r²SCAN+U+rVV10 gives In<sub>2</sub>MnBr<sub>4</sub> (Fddd) a distance to the convex hull of 94 meV per atom and a crystallographic density D<sub>x</sub> of 3.98 g/cm^3.
r²SCAN+SOC predicts that lanthanum tungsten nitride (R3m) has a valence-band spin-splitting energy of 0.00 meV and a SOC-induced conduction-band spin splitting of 230 meV.
r2SCAN meta-GGA gives Ag<sub>4</sub>Sc<sub>3</sub>La (P4/mmm) a G of 23.9 GPa, a Young's modulus of elasticity of 64.9 GPa, a ν of 0.36, a crystallographic density D<sub>x</sub> of 6.69 g/cm^3, a hydrostatic bulk modulus of 76.0 GPa and a universal anisotropic index of 0.27.
r²SCAN+rVV10 gives YAgRbBr<sub>5</sub> (C2/c) an Ag–Br nearest-neighbor distance of 2.68 Å, an Y–Br nearest-neighbor distance of 2.77 Å and a Rb–Br nearest-neighbor distance of 3.34 Å.